Simulation summary

A (100) slab of melilite-type Be₂Pr₂GeO₇ (3.8 Å slab) was studied in DFT-HSE06 (remark: not the ground state), where its electron affinity χ equals 1.62 eV.